DFT results

r2SCAN meta-GGA gives BaRhZnGa [R3m] a field gradient Vzz (Zn) of 9.44 ×10²¹ V/m², a field gradient's asymmetry (Zn) of 0.00, a quadrupole coupling size (Zn) of 27.9 MHz, a highest NQR line (Zn) of 8.36 MHz, a field gradient Vzz (Ga) of 13.3 ×10²¹ V/m² and a field gradient's asymmetry (Ga) of 0.00. r2SCAN meta-GGA predicts that trigonal barium niobium gallium silicate [P321, no. 150] has a r2SCAN gap without the coupling of 4.09 eV. HSE06 hybrid DFT gives trigonal EuMg5Sb4 [P-3m1, no. 164] a calculated band gap of 0.57 eV. r2SCAN meta-GGA gives orthorhombic MoCrRhIr [Pmmm, no. 47] a Curie temperature of 850 K, a mean field temperature of 1030 K, a Curie Weiss temperature of 1030 K and a magnon bandwidth of 587 meV.